Computed values

According to SOGGA, orthorhombic NiCoFe<sub>3</sub> (No. 63) (remark: doubtful: the cell and its end members may not have kept one structure) has an energy of mixing from Fe3Co2 and Fe3Ni2 in the Fmmm structure of 47.06 meV/atom.